formula  space group  case  theory  remark  result
clean Si-Co-Si trilayer-terminated CoSi2(111)  -  intact adsorbed acetone, coverage 0.91 per nm²  r2SCAN on r2SCAN+rVV10 geometries  a bond of the surface opens  work function with the adsorbate present 4.82 eV
bare AlN(10-10)  -  C atom (bonded to H, 2 C and Mg; one of 4 alike) of intact adsorbed MgCp2, coverage 1.08 per nm²  PBEsol ΔSCF on r2SCAN+rVV10 geometries  its lab check passed, but had no case like this; partly dissociated, with a bond stretched by over 18%  EB(C 1s) (adsorbate-free surface E_vac = 0, calibrated to one experimental line) 289.89 eV
bare α-Al2O3(0001)  -  Cl atom (in Cl4Mo; bonded to Mo; one of 2 alike) of the adsorbed product of the step MoCl5 → MoCl4* + Cl*, coverage 0.73 per nm²  r2SCAN on r2SCAN+rVV10 geometries  the product may have lower forms  initial-state Bader charge of Cl (no core hole) -0.44 e; Q_Bader of Cl (final state, incl. core-hole charge) 0.09 e; extra electrons in the adsorbate's Bader volumes with the core hole relative to the ground state (overestimate of charge transfer) 0.30; range (max − min) of Cl 2p3/2 shifts over like atoms in the initial-state approximation 0.24 eV
a 2-atom Ni cluster on monolayer 1T-HfS2  -  lowest heaped or upright form  r2SCAN+rVV10  -  minimum Ni–Ni distance within the cluster 2.20 Å; min. distance to a surface sulfur atom 2.23 Å; Bader charge transfer from the cluster to the support (positive when the cluster loses electrons) 0.28 e; Hirshfeld net spin population N↑ − N↓ of the cluster 2.1 Bohr magnetons; adhesion energy relative to the free cluster frozen in its supported geometry (positive = bound) 2.88 eV
gas-phase dissociative electron attachment e⁻ + GaCl2(NEtMe) → GaCl2⁻ + NEtMe  -  -  PBE0-D3(BJ)//ωB97X-D3(BJ)  not checked against measurements  thermochemical threshold at 0 K 0.00 eV
amorphous InGaZnO4  -  In atom (bonded to 6 O; 3.35 Å from the defect) at an O vacancy holding one H (charge -1; as H on metal; the missing O was bonded to 2 Ga and 1 Zn; nearest metals Ga at 1.9 Å, Zn at 2.5 Å, Ga at 2.9 Å, Ga at 3.1 Å and In at 3.6 Å)  r2SCAN meta-GGA  such values missed their lab check, which had only other elements; a learned potential made the glass; metals trap two of the electrons, and in HSE06 such forms are almost never as stable as charge +1; includes a lasting rearrangement of the glass  ¹¹⁵In quadrupole coupling C_Q (eQV_zz/h) 210 MHz; electric-field-gradient (EFG) asymmetry η 0.89
TiN(100) (clean surface)  -  reaction [C4H12NSi]* + Hf(NMe2)4 → NMe2* + [C4H12NSi]Hf(NMe2)3* (Hf(NMe2)4 = tetrakis(dimethylamido)hafnium) at a full inhibitor layer of bis(dimethylamino)dimethylsilane (bound by SiMe2(NMe2)2 → SiC4H12N* + C2H6N*; 1.1 per nm²), 1.78 nm² cell  optB88-vdW//r2SCAN+rVV10  not checked against measurements; a higher saddle may lie on the way; an unconfirmed saddle; other bonds change too  transition-state energy relative to the separated reactants 1.66 eV; transition-state energy relative to the adsorbed state 2.66 eV
gaseous TiF4(NHMe2)  -  name: (dimethylamine)tetrafluorotitanium  ωB97X-D3(BJ)  -  zero-point energy 2.887 eV
Cu (copper)  Fm-3m  B-H interstitial pair, 108-site supercell, 5.08 Å apart, sharing no host neighbours, B beside 6 Cu, H beside 6 Cu  PBEsol on rescaled r2SCAN geometries  not checked against measurements; the lone B has another site of nearly the same energy  pair binding energy (positive when binding is favorable) -0.003 eV
LaFe4P12  Im-3  r2SCAN structure  r2SCAN meta-GGA  -  Sharvin conductance per unit area through the (001) plane 0.197 ×10¹⁵ S/m²; Sharvin conductance per unit area through the (110) plane 0.207 ×10¹⁵ S/m²; Sharvin conductance per unit area through the (111) plane 0.215 ×10¹⁵ S/m²
single adatom of Cu on Ta(110) with one quarter of its top-layer sites taken by Co  -  -  transition-state theory on RPBE with PBEsol's prefactor  not checked against measurements; the slab's magnetism may be an artefact; the added element's arrangement is assumed; the prefactor is assumed, and may be tenfold off  exchange rate per path with a surface atom at 25 °C 0.037 s⁻¹; exchange rate per path with a surface atom at 100 °C 22 s⁻¹; exchange rate per path with a surface atom at 250 °C 32000 s⁻¹; exchange rate per path with a surface atom at 400 °C 1.8e+06 s⁻¹
RuAl (ruthenium aluminide)  Pm-3m  solute Mo atoms, rich limits set by the pure elements or spontaneous vacancies, ignoring other compounds  r2SCAN meta-GGA  this method missed its lab check; this route is in doubt  equilibrium activation energy for diffusion by the Ru vacancy mechanism, relative to its most stable site (Ru-rich limit) 5.90 eV; Q (V_Al mechanism, equilibrium, Ru-rich, from the most stable site) 6.57 eV; Q (V_Ru mechanism, equilibrium, Al-rich, from the most stable site) 2.43 eV; equilibrium activation energy for diffusion by the Al vacancy mechanism, relative to its most stable site (Al-rich limit) 8.78 eV
H-covered Si(001)-2×1, with its top three layers of Ge  -  reaction H* + H* → H2(g) (recombinative desorption) with one atom from each of two neighbouring top atoms that aren't dimerised (GeH-H and GeH-H), 2.36 nm² cell  rev-vdW-DF2//r2SCAN+rVV10  not checked against measurements  E_rxn to fully separated products -0.14 eV; ΔEr to the adsorbed product state, prior to desorption -0.19 eV; energy required to desorb the gaseous product 0.04 eV
peracetic acid (PAA) oxidation of the Si–Si bond of the Si model cluster Si(SiH3)(OH)F–SiH3 in aqueous solution  -  3 further explicit waters, etchant at 1 mol/L, multistep oxidation  ωB97M-V/SMD//B3LYP-D4  this method missed its lab check  gas-phase electronic contribution to ΔG‡ at 25 °C 9.1 kJ/mol; continuum solvation contribution to ΔG‡ at 25 °C -8.8 kJ/mol; vibrational zero-point term in the activation Gibbs energy at T = 25 °C 5.4 kJ/mol; thermal enthalpy term in the activation free energy at 25 °C -2.0 kJ/mol; −TΔS contribution to ΔG‡ at 25 °C 57.8 kJ/mol
NH3 adsorbed on α-quartz SiO2(10-10) with 7.6 vicinal silanols per nm²  -  coverage 0.76 per nm², intact  r2SCAN+rVV10  -  net atoms-in-molecules (Bader) charge on the adsorbate 0.10 e; vacuum energy level shift on adsorption -0.63 eV
amorphous 1:1:2 indium-gallium-zinc oxide  -  O atom (bonded to 2 In and 2 Zn; 3.07 Å from the defect) at interstitial H (charge -1; as H on metal; nearest metals Zn at 1.7 Å, Zn at 1.7 Å, Zn at 2.7 Å, In at 2.9 Å and Zn at 3.0 Å)  LAK on r2SCAN geometries  such values missed their lab check; a learned potential made the glass; usually not the lowest form at this charge  ¹⁷O NMR quadrupolar coupling parameter C_Q -3.17 MHz
Mo(110), with half a layer of O in threefold hollows (2×1)  -  Cl atom (in BCl2; bonded to B, and to Mo of the surface) of reacted BCl3 (split into BCl2 (on Mo and O) and Cl (on Mo)), coverage 0.89 per nm²  RPBE ΔSCF on r2SCAN+rVV10 geometries  its lab check passed, but had no case like this; other products may be lower  Cl 2p3/2 core-level binding energy (CLBE, Fermi-level reference, aligned to one measured peak) 200.20 eV
gaseous Hf(NMe2)(OH)2  -  name: (dimethylamido)dihydroxohafnium  ωB97M-V without VV10//ωB97X-D3(BJ)  not checked against measurements  mean static electronic polarisability 14.5 Å³
the reaction cyclo[BBB]* → BBB* on Rh(111)  -  -  rev-vdW-DF2  the saddle has no imaginary mode on a rigid slab  transition-state B–B bond length for the bond being broken 1.83 Å; net charge on the adsorbate at the saddle point (Bader partitioning) 0.36 e; zero-point vibrational energy correction to the forward reaction barrier -0.01 eV
wurtzite beryllium oxide  -  vacancy–vacancy complex (VO–VO), charge 0, atom: Be with 2 O at 1.65 Å, 1.6 Å from the defect  r2SCAN ΔSCF  such values missed their lab check, which had only other elements  Be 1s core-level binding energy shift from the defect-free crystal -1.09 eV; initial-state contribution to the Be 1s core-level shift relative to the perfect crystal 0.27 eV; final-state contribution to the Be 1s core-level shift relative to the perfect crystal -1.36 eV
β-Si3N4(0001) with 6.0 OH and 6.0 NH per nm², carrying the product of O-H* + MoO2Br2 → O-MoO2Br* + HBr  -  reaction MoO2Br* + H2 → MoHO2* + HBr, 1.50 nm² cell, gas at 10 Pa  transition-state theory on r2SCAN+rVV10  not checked against measurements; the reference surface relaxed to a lower form; the slab has a lower form  Arrhenius activation energy of the reaction from the adsorbed state at 250 °C 1.32 eV; log10 of the pre-exponential factor for the reaction from the adsorbed state in s⁻¹ at 250 °C 10.1; common logarithm of the forward reaction rate coefficient (per second, from the adsorbed state) at 250 °C -2.6; log10 of the backward rate constant (s⁻¹) at 250 °C 10.5; Ea for desorption of the gaseous product (Arrhenius, 250 °C) 0.26 eV; lg(A/s⁻¹), desorption of the gaseous product, T = 250 °C 14.6
TiSi (titanium monosilicide)  Pnma  H bound to the Ti vacancy, H next to 3 Ti and 4 Si, including the vacancy's formation, H taken from H2 gas, removed Ti referred to the pure element  r2SCAN+rVV10 on rescaled r2SCAN geometries  not checked against measurements  dissolution energy neglecting zero-point vibrations 3.42 eV; ΔE_sol (with r2SCAN ZPE correction) 3.44 eV
gaseous In(NMe2)2  -  name: bis(dimethylamido)indium  binary-encounter-Bethe (BEB) theory on Hartree-Fock orbitals with an ωB97M-V threshold  not checked against measurements; its ionization threshold is unsure  electron collisional ionisation rate coefficient in a Maxwellian plasma with kT_e = 2 eV 9.5e-16 m³/s; electron collisional ionisation rate coefficient in a Maxwellian plasma with kT_e = 3 eV 5.6e-15 m³/s; electron collisional ionisation rate coefficient in a Maxwellian plasma with kT_e = 5 eV 3e-14 m³/s; electron collisional ionisation rate coefficient in a Maxwellian plasma with kT_e = 10 eV 1.4e-13 m³/s
gas-phase dissociative electron attachment e⁻ + OMCTS → C7H21O4Si4 (SMILES C[Si]1O[Si](C)(C)O[Si](C)(C)O[Si](C)(C)O1) + CH3⁻  -  parent molecule: octamethylcyclotetrasiloxane  B2GP-PLYP-D3(BJ)//ωB97X-D3(BJ)  not checked against measurements  thermochemical threshold at 0 K 4.07 eV
Langmuir–Hinshelwood step MoBr* + H* → Mo* + HBr* on Si-terminated Mo3Si(110)  -  -  RPBE//rev-vdW-DF2  only an estimate, as no saddle converged; the top lies below the separated reactants or products  Ea relative to separately adsorbed reactants 1.79 eV
AlN (wurtzite), Sc content 16.7% of cation sites  -  (0001) film at 0% biaxial strain, one quasi-random Al40Sc8N48 cell  r2SCAN meta-GGA  not checked against measurements  a-axis length 3.184 Å; c lattice parameter 5.007 Å
SiHMe3 adsorbed on hydroxylated monoclinic HfO2(-111), with 2.3 terminal OH, 2.3 bridging OH and 2.3 H2O per nm²  -  coverage 0.76 per nm², intact  r2SCAN+rVV10  -  surface deformation energy 0.08 eV; ΔE_def of the adsorbate 0.04 eV; E_int between the deformed adsorbate and surface -0.81 eV; E_ads,nl (nonlocal dispersion part of the adsorption energy) -0.36 eV
otherwise H-terminated Si(110)  -  band of the Ge-H stretch of GeH bonded to Ge and two Si (one mode per cell) at the reacting site after the step SiH2Cl2(g) → SiHCl2* + H* (at two bonded surface atoms (bare Ge and bare Ge)), 1.3 nm² cell  GGA-PBEsol  the product may have lower forms  harmonic vibrational frequency 2014 cm^-1
substitutional nitrogen at the O site in the 180° polarization domain wall lying on (100) in Pca2_1 Hf0.5Zr0.5O2  -  with the tetragonal pattern kept and the polar layers in register, cations ordered in planes that alternate along c, charge -1, defect at (0.25, 0.25, 0.25) of the non-polar parent's cell, 4-fold O site, one defect per 51 Å² of wall  PBEsol on r2SCAN+rVV10 geometries  not checked against measurements; the fixed cell favours places midway through a step; uncorrected for its images' field, which can attract the wall  defect–domain-wall binding energy (positive = attractive) -0.018 eV
O2 as a molecular interstitial in an amorphous oxide with cation composition In:Zn = 1:3  -  mean over sites beside voids, Fermi level at the conduction band minimum, against O2 gas  HISS  a learned potential made the glass; not checked against measurements, and a related check on crystals missed; without dispersion  ΔEf (charge 0) 1.58 eV; ΔEf (charge -1) 0.31 eV; ΔEf (charge -2) -0.46 eV
single F-for-O substitution in an amorphous oxide with cation composition In:Ga:Zn = 10:1:1  -  at an O site originally bonded to In at 2.07 Å, In at 2.10 Å, In at 2.16 Å, Fermi level at the conduction band minimum, against ½F2 and ½O2  HSE06 (relaxed in HSE06)  a learned potential made the glass; not checked against measurements; one site in one model; the ion has left its site, so it's more like an interstitial near a neutral vacancy  ΔEf (charge -1) 0.71 eV
(001)-oriented polar orthorhombic Hf0.5Zr0.5O2 (space group Pca2_1) between short-circuited (110)-oriented molybdenum electrodes  -  8 cation planes thick, ordered alloy, bcc Mo strained to fit the film, single domain, polarization counted from cubic fluorite, with Si in place of all the outermost cations at its top interface, polarized toward the top interface  TASK on r2SCAN+rVV10 geometries  not checked against measurements; an interface reacted  top-interface n-type SBH change from its stoichiometric value -0.63 eV